KTO [Pm-3m, no. 221] | HSE06 (on a learned potential's structures, which DFT didn't relax again where its forces were small, with any size correction from that potential's own relaxations, and in HSE06's lattice) (remark: here with no correction for the supercell's size) | HSE06 migration energy for three-dimensional vacancy-mediated O diffusion 0.85 eV
pyrochlore Lu2Mn2O7 | HSE06 (on a learned potential's structures, which DFT didn't relax again where its forces were small, with any size correction from that potential's own relaxations, and in HSE06's lattice) | HSE06 migration energy for three-dimensional vacancy-mediated O diffusion 0.90 eV
magnesium tantalate [P42/mnm, no. 136], ion: O, by: vacancy, directions: 3 | a search for hops corrected in HSE06 (with a learned potential, which alone relaxed some or all structures) | HSE06 migration energy for three-dimensional vacancy-mediated O diffusion 1.43 eV
Ba4 Mn3 O10 [Cmce, no. 64] | HSE06 (on a learned potential's structures, which DFT didn't relax again where its forces were small, with any size correction from that potential's own relaxations, and in HSE06's lattice) | HSE06 migration energy for three-dimensional vacancy-mediated O diffusion 2.54 eV
scheelite-type hafnium germanate | a search for hops corrected in HSE06 (with a learned potential, which alone relaxed some or all structures) | HSE06 migration energy for three-dimensional vacancy-mediated O diffusion 1.49 eV
Zr3GeO8 [I-42m] | a search for hops corrected in HSE06 (with a learned potential, which alone relaxed some or all structures) | HSE06 migration energy for three-dimensional vacancy-mediated O diffusion 1.33 eV
schiavinatoite (NbBO4) | HSE06 (on a learned potential's structures, which DFT didn't relax again where its forces were small, with any size correction from that potential's own relaxations, and in HSE06's lattice) (remark: here with no correction for the supercell's size) | HSE06 migration energy for three-dimensional vacancy-mediated O diffusion 1.96 eV
fergusonite praseodymium niobate | HSE06 (on a learned potential's structures, which DFT didn't relax again where its forces were small, with any size correction from that potential's own relaxations, and in HSE06's lattice) (remark: here with no correction for the supercell's size) | HSE06 migration energy for three-dimensional vacancy-mediated O diffusion 0.89 eV